Compound & Space group & Case & Functional & Remark & Result \\
\hline
B(CH3)3 + Zn(C2H5)2 → B(CH2CH3)(CH3)2 + Zn(C2H5)(CH3) (gas-phase ligand exchange) & - & - & transition-state theory with Eckart tunneling on PBE0-D3(BJ)//ωB97X-D3(BJ) & not checked against measurements & decadic logarithm of the reaction rate constant in cm³ per molecule per second at 100 °C in the high-pressure limit -18.4; decadic logarithm of the reaction rate constant in cm³ per molecule per second at 200 °C in the high-pressure limit -17.9; decadic logarithm of the reaction rate constant in cm³ per molecule per second at 300 °C in the high-pressure limit -17.5; decadic logarithm of the reaction rate constant in cm³ per molecule per second at 400 °C in the high-pressure limit -17.1 \\
the reaction 2 RuCl4(g) + 14 SiH2I2(g) → Ru2Si3(s) + 7 SiI4(g) + 4 SiCl2(g) + 14 H2(g) & - & - & RPBE//rev-vdW-DF2 & this method missed its lab check, putting depositions too far uphill & electronic reaction energy ΔE_r -5.85 eV; ΔG_rxn (200 °C, each gas at 1 bar) -10.17 eV; ΔG_rxn (300 °C, each gas at 1 bar) -10.95 eV; ΔG_rxn (400 °C, each gas at 1 bar) -11.76 eV \\
gas-phase DI channel e⁻ + HOF → 2e⁻ + OF⁺ + H & - & - & CCSD(T)//ωB97X-D3(BJ) & not checked against measurements & thermochemical threshold E_th(0 K) 16.91 eV \\
post-reaction complex for the gas-phase ligand metathesis TiBr4 + Al(C2H5)3 → Ti(C2H5)Br3 + Al(C2H5)2Br & - & singlet & ωB97M-V//ωB97X-D3(BJ) & not checked against measurements & ΔH_298 with respect to the isolated reactants -99.2 kJ/mol \\
monoclinic hafnium oxide & - & C interstitial, net spin 0 μB at charge +4 and 1 μB at charge +3, in a metastable form at charge +4 & r²SCAN + one-dimensional multiphonon theory with HSE06 coupling & one charge is never the lowest (negative U); the host also self-traps holes; the repulsion is overstated; such values missed their lab check badly, and real capture can be far faster & hole capture cross section by direct multiphonon emission at room temperature for the defect in charge state +3 7.8e-22 cm² \\
loss of one H atom from adsorbed CH2CH to the Pt(111) surface, leaving CH2C* and H* & - & - & rev-vdW-DF2 & not checked against measurements & reaction energy at infinite separation of the adsorbed species -0.24 eV \\
gas-phase reaction MgEt2 → MgEt + Et & - & - & a collision-limit estimate on PBE0-D3(BJ) & not checked against measurements & log10 of the upper-bound first-order rate constant (s⁻¹) in the high-pressure limit at 200 °C -4.4; log10 of the upper-bound first-order rate constant (s⁻¹) in the high-pressure limit at 300 °C -0.3; log10 of the upper-bound first-order rate constant (s⁻¹) in the high-pressure limit at 400 °C 2.6 \\
near-interface N dangling bond back-bonded to three Ga for Si3N4 on polar GaN faces & - & 0.8 Å into the GaN from interface 2, the N face, (000-1), of GaN against Si3N4, total charge 0, reaction: N• + H2 → N-H + H & r2SCAN & one path at one site in one model; the released atom ends up bonded, not free; not checked against measurements & apparent reaction barrier measured from the isolated neutral dangling bond and gaseous H2 0.36 eV; ΔE_rxn (separated reactants → separated products) -0.10 eV \\
RuF2 + F⁻ channel of DEA to gaseous RuF3 & - & - & CCSD(T)//ωB97X-D3(BJ) & not checked against measurements & thermochemical threshold E_th(0 K) -0.24 eV \\
free-standing monolayer SnO & - & - & HSE06 & - & calculated band gap, E_g 3.99 eV \\
TaBr5* + SiH3* -> TaBr4* + SiH3Br* on Si-terminated TaSi2 (10-12) & - & - & r²SCAN+rVV10//rev-vdW-DF2 & the same calculation in rev-vdW-DF2 missed its lab check; a lower path, on which other bonds change too, may exist; the barrier may be far too high, as the path may not begin at the reactant's lowest pose; only an estimate, as no saddle converged & energy barrier measured from the isolated adsorbed reactants 1.58 eV \\
gaseous BF3(NCMe) & - & name: (acetonitrile)trifluoroboron & ωB97M-V//ωB97X-D3(BJ) & not checked against measurements & ionization energy (adiabatic, cation in loosely held pieces) 11.91 eV; adiabatic electron affinity (EA_a) 0.66 eV; vertical detachment energy of the anion 2.51 eV \\
the aqueous cleavage of the B-F bond of [B(OH)2F-F]⁻ by acid hydrolysis with H3O⁺ & - & 3 further explicit waters, etchant at 1 mol/L, dissociative path & PBE0-D3(BJ)/SMD//B3LYP-D4 & this method missed its lab check & ΔG‡ at 25 °C (maximum rise in G from the reactants or any prior minimum) 49.5 kJ/mol; log10 of the reaction rate per bond in 1/s from the Eyring equation at 25 °C with 1 M etchant 4.1 \\
gas-phase dissociative ionization e⁻ + SiF(NMe2)3 → SiF(NMe2)2⁺ + NMe2 + 2 e⁻ & - & - & B2GP-PLYP-D3(BJ)//ωB97X-D3(BJ) & not checked against measurements & thermochemical threshold E_th(0 K) 10.09 eV \\
oxidation of the Si-Si linkage in Si(SiH3)2(OH)-SiH3 (a molecular model of silicon) in aqueous media with H2O2 as the oxidant & - & 3 further explicit waters, etchant at 1 mol/L, multistep oxidation & ωB97M-V/SMD//B3LYP-D4 & this method missed its lab check & E_el(reactant complex) − E_el(separated reactants) -37.6 kJ/mol; relative electronic energy of TS1 (Si–O formation and H transfer, separated reactants set to zero) 23.9 kJ/mol; electronic energy of the intermediate (IM, adduct) relative to the separated-reactant asymptote 22.6 kJ/mol; electronic energy of the second transition state relative to the separated reactants (Si-O forms, Si-Si breaks, O-O breaks and 3 H transfers) 43.2 kJ/mol; ΔE_elec of the product complex vs. separated reactants -559.6 kJ/mol \\
reaction of H3PO4 with B(OH)2–NHSiH3 (model compound for SiBN) that cleaves the B–N linkage in aqueous solution & - & 3 further explicit waters, etchant at 1 mol/L, associative path & ωB97M-V/SMD//B3LYP-D4 & this method missed its lab check; the change with temperature is unreliable & ΔG‡ at 80 °C (maximum rise in G from the reactants or any prior minimum) 62.5 kJ/mol; log10 of the reaction rate per bond in 1/s from the Eyring equation at 80 °C with 1 M etchant 3.6; ΔG‡ at 160 °C (maximum rise in G from the reactants or any prior minimum) 77.8 kJ/mol; log10 of the reaction rate per bond in 1/s from the Eyring equation at 160 °C with 1 M etchant 3.6 \\
amorphous oxide of In and Ga in the atomic ratio 1:1 & - & O atom (neighbours In at 2.09 Å (which has 5 O), In at 2.09 Å (5 O), In at 2.15 Å (6 O); 2.42 Å from the defect) at an O vacancy (charge +2; the missing O was bonded to 3 In and 1 Ga; nearest metals Ga at 2.0 Å, In at 2.3 Å, In at 2.5 Å, In at 2.7 Å and In at 3.3 Å), 1 eV broadening, energy scale calibrated to ZnO's measured peak & r²SCAN with a full core hole & such values missed their lab check; a learned potential made the glass & rising-edge energy at 0.25 Mb in the O K-edge absorption spectrum 531.00 eV; O K-edge XAS centroid (528–548 eV) 538.05 eV; O K-edge NEXAFS peak position (1st of 3) 532.1 eV; O K-edge absorption peak energy (2nd of 3 peaks) 539.6 eV; O K-edge absorption peak energy (3rd of 3 peaks) 543.1 eV \\
α-silicon nitride & - & Hf incorporated on the Si sublattice, on the 6c site with 4 N neighbours at a mean 1.74 Å & DD-RSH-CAM & - & 0–0 transition energy for hole capture starting from charge state -1 5.94 eV; reorganization energy for hole capture by the q = -1 defect 1.05 eV; avg. phonon energy (h⁺ capture at q = -1) 85 meV; lower limit of the Huang-Rhys parameter for hole capture at q = -1 12.3; classical barrier for nonradiative hole capture in charge state -1 5.67 eV; emission peak energy for radiative hole capture in charge state -1 4.89 eV \\
Ge (Fd-3m) with As on 3.12% of the Ge sites (1.4×10²¹ cm⁻³) & - & periodic array of neutral dopants, at the undoped r2SCAN lattice, no spin-orbit coupling, conduction band edge taken at L & TASK on r²SCAN geometries & not checked against measurements & no. of mobile electrons per dopant atom 1 \\
tetragonal (P42/nmc) HfO2 with La on 6.25% of the cation sites and compensating vacancies on 1.56% of the O sites, with the dopants filling adjacent cation planes in turn, normal to the polar phase's c axis & - & stress-free, Hf30La2O63 cell & r2SCAN & not checked against measurements; the tetragonal cell is distorted, and is tetragonal only on average & shortest edge length of the pseudo-cubic unit cell 5.109 Å; intermediate pseudocubic lattice constant 5.119 Å; long-axis lattice parameter of the pseudocubic cell 5.177 Å \\
cyclo[C(CH(CH3)2)CH2CH2CH(CH3)CH2CH2]* on Ru(10-15) & - & - & r²SCAN+rVV10//rev-vdW-DF2 & the same calculation in rev-vdW-DF2 missed its lab check & E_form using CH4 gas and H2 gas as references 5.94 eV \\
antipolar Pbca Hf0.5Zr0.5O2 with a cation-site Ge fraction of 6.25% and an uncompensated O-site vacancy fraction of 1.56% & - & stress-free, one quasi-random Hf15Zr15Ge2O63 cell & HSE06 on r²SCAN+rVV10 geometries & not checked against measurements & top of the occupied states relative to that of the polar Pca2_1 phase, anion-aligned 0.04 eV; ΔE_CBM vs polar Pca21 phase (anion alignment) 0.22 eV \\
SiH3SiHSiH3 adsorbate on the Si termination of TiSi2(111) (C54 structure) with an existing bromine adlayer of 8.8 atoms nm⁻² & - & 1.36 nm² cell & rev-vdW-DF2 & the surface itself rearranges; the layer rearranges into a higher form than its reference, and a lower one may exist; the layer has a lower arrangement that the search missed; the search may have missed a lower arrangement of the layer; may include a further rebuilding of the surface; the layer is metastable & shortest Si-Si bond length at the adsorbate/surface interface 2.40 Å; longest intra-adsorbate Si-H bond length 1.50 Å; r(Si–Si) within the adsorbate 2.36 Å \\
Ti(N(CH3)2)4 adsorbed on Al-terminated Al3Ti(110) & - & - & rev-vdW-DF2 & - & adsorption zero-point energy difference, adsorbed minus free state 0.14 eV; q_Bader(ads) -0.86 e; adsorption-induced work function shift Δφ for a surface area of 1.87 nm² per adsorbate -0.72 eV; top harmonic vibrational frequency of the adsorbed species 3020 cm-1 \\
an N vacancy near the interface of Si3N4 on the polar faces of Al0.25Ga0.75N & - & 0.8 Å into the Al0.25Ga0.75N from interface 2, the N face, (000-1), of Al0.25Ga0.75N against Si3N4, at a site bonded to 3 Ga + 1 Si & HSE06 & one site in one model; not converged with the cell's size; this method missed its lab check & effective U for charge state -2 0.17 eV \\
an isolated pair of neutral Be and Al atoms & - & lowest electronic state found, spin-unrestricted & scalar-relativistic r²SCAN & - & ⟨S²⟩ value at R = 1.2 Å 3.75; ⟨S²⟩ value at R = 1.3 Å 3.75; ⟨S²⟩ value at R = 1.4 Å 3.75; ⟨S²⟩ value at R = 1.5 Å 3.76; ⟨S²⟩ value at R = 1.6 Å 3.76; ⟨S²⟩ value at R = 1.8 Å 3.77 \\
a-In–Ga–Zn–O with cation ratio In:Ga:Zn = 5:1:3 & - & In atom (bonded to 5 O; to 6 O without the defect; 2.68 Å from the defect) at an O vacancy (charge 0; the missing O was bonded to 2 In and 2 Zn; nearest metals Zn at 1.7 Å, Zn at 1.8 Å, In at 2.4 Å, In at 2.7 Å and Zn at 2.7 Å) & r2SCAN & such values missed their lab check, which had only other elements; a learned potential made the glass; the sign means little, as η is near 1 & nuclear quadrupole interaction constant C_Q(¹¹⁵In) -216 MHz; electric field gradient asymmetry parameter 0.91 \\
Si(111)-Cl surface with 6.9 nm⁻² of additional adsorbed Cl on top of one Cl per top Si atom & - & 1.15 nm² cell & RPBE//r²SCAN+rVV10 & a rebuilt layer, which a real surface needn't reach; r2SCAN+rVV10 missed its lab check on level shifts & E_vac(modified) − E_vac(unmodified), each relative to the potential deep in the slab 0.27 eV \\
wurtzite Al0.67Sc0.33N with Si on 6.25% of the cation sites and compensating vacancies on 2.08% of the cation sites & - & stress-free, one quasi-random Al28Sc16Si3N48 cell, uniform polarization reversal through the layered hexagonal structure & HSE06 on r²SCAN+rVV10 geometries & - & calculated band gap (at the transition state) 2.72 eV \\
gas-phase bond fission of ZnHI yielding ZnH + I & - & - & B2GP-PLYP-D3(BJ)//ωB97X-D3(BJ) & not checked against measurements & BDE(0 K) 3.39 eV \\
2-atom Ir cluster on bare bixbyite In2O3(111) & - & lowest form found, including any reaction with the surface & rev-vdW-DF2 & the same calculation in r2SCAN+rVV10 missed its lab check; it reacts with the surface, and a lower structure may well be missing & binding energy per atom relative to isolated adatoms (positive = bound) 0.46 eV; excess energy per atom relative to the bulk metal 2.43 eV; mean adsorption energy per atom relative to free atoms (positive = exothermic) 5.28 eV \\
Cu7Cd4As & Pnnm & r2SCAN structure, axes c < a < b & HSE06 & - & a-axis ρ₀λ figure of merit in the constant-mean-free-path approximation 20.5 ×10⁻¹⁶ Ω m²; ρ₀λ product along b (constant mean free path approximation) 17.3 ×10⁻¹⁶ Ω m²; ρ₀λ product along c (constant mean free path approximation) 17.8 ×10⁻¹⁶ Ω m²; constant-mean-free-path ρλ (harmonic mean over the three principal axes) 18.4 ×10⁻¹⁶ Ω m² \\